Calculated properties

When a neutral Cd vacancy defect (Vac_Cd) (site 1 of 2) in rhombohedral Cd2TiSnO6 (space group R3) (40-atom cell, from the pure elements) is calculated with SevenNet-l3i5 (machine-learned potential), the formation enthalpy is 3.96 eV.
We ran rev-vdW-DF2 on neutral Se on the Sb site (Se_Sb) in rhombohedral GeBiSbSe4 (space group R3m) (28-atom cell, from the pure elements) and found that its formation enthalpy is 1.38 eV.
When a neutral C-on-Si antisite (site 3 of 3) in V2Si3C5 (space group P3m1) (40-atom cell, from the pure elements) is calculated with DFT-r2SCAN (remark: doubtful: it includes the strain energy of another functional's geometry), the formation enthalpy is 4.34 eV.
We ran BLYP+D3(BJ) on a neutral Si vacancy defect (Vac_Si) in orthorhombic silicon diselenide (SiSe2) (space group Ibam) (36-atom cell, Se-rich) (remark: doubtful: it includes the strain energy of another functional's geometry) and found that its formation enthalpy is 2.23 eV.
When neutral S on the Se site (S_Se) in rhombohedral PbCdSSe (space group R3m) (28-atom cell, from the pure elements) is calculated with rev-vdW-DF2, the formation enthalpy is -0.25 eV.
When a neutral Si vacancy defect (Vac_Si) (site 1 of 3) in trigonal ordered Ge0.75Si0.25 (space group P3m1) (36-atom cell, Si-rich) is calculated with r2SCAN+rVV10 (remark: doubtful: it includes the strain energy of another functional's geometry), the formation enthalpy is 3.17 eV.
We ran DFT-PBEsol on neutral As on the Ga site (As_Ga) (site 3 of 4) in monoclinic Ga2AlPAs2 (space group Pm) (24-atom cell, from the pure elements) and found that its formation enthalpy is 2.09 eV.
We ran PW91 on a neutral P vacancy defect (Vac_P) in CuPt-ordered GaP0.5As0.5 (28-atom cell, from the pure elements) (remark: doubtful: it includes the strain energy of another functional's geometry) and found that its formation enthalpy is 3.15 eV.